Computed values

| formula | space group | functional | result |
|---|---|---|---|
| orthorhombic O₆Pb₂Pd | Pnnm | r2SCAN+SOC | spin splitting of the valence band 0.00 meV; valence-band spin-splitting coefficient α 0.00 eV Å; conduction-electron spin splitting 0.00 meV; spin-splitting coefficient αCB 0.00 eV Å |
| monoclinic Br₈MgPbSn₂ | P2/m | r2SCAN+SOC | spin splitting of the valence band 0.00 meV; valence-band spin-splitting coefficient α 0.00 eV Å; conduction-electron spin splitting 0.00 meV; spin-splitting coefficient αCB 0.00 eV Å |
| monoclinic SiCH₂Cl₃ | P2₁/c | r2SCAN+SOC | spin splitting of the valence band 0.00 meV; valence-band spin-splitting coefficient α 0.00 eV Å; conduction-electron spin splitting 0.00 meV; spin-splitting coefficient αCB 0.00 eV Å |
| rhombohedral Cr₂O₈Rb₂Sr | R-3m | r2SCAN+SOC | spin splitting of the valence band 0.00 meV; valence-band spin-splitting coefficient α 0.00 eV Å; conduction-electron spin splitting 0.00 meV; spin-splitting coefficient αCB 0.00 eV Å |
| triclinic AgAlBrCl₃ | P1 | r2SCAN+SOC | spin splitting of the valence band 7 meV; valence-band spin-splitting coefficient α 0.11 eV Å; conduction-electron spin splitting 0.00 meV |
| Ag2PdP2O7 | C2/c | r2SCAN+SOC | spin splitting of the valence band 0.00 meV; valence-band spin-splitting coefficient α 0.00 eV Å; conduction-electron spin splitting 0.00 meV; spin-splitting coefficient αCB 0.00 eV Å |
| KZnSb | P63/mmc | r2SCAN+SOC | spin splitting of the valence band 0.00 meV; valence-band spin-splitting coefficient α 0.00 eV Å; conduction-electron spin splitting 0.00 meV; spin-splitting coefficient αCB 0.00 eV Å |
| orthorhombic CaCuS₃Y | Pnma | r2SCAN+SOC | spin splitting of the valence band 0.00 meV; valence-band spin-splitting coefficient α 0.00 eV Å; conduction-electron spin splitting 0.00 meV; spin-splitting coefficient αCB 0.00 eV Å |